DFT results

With SCAN+rVV10, we obtain for IrAsTe (space group Pmn2₁) a theoretical Eg (direct) of 1.392 eV.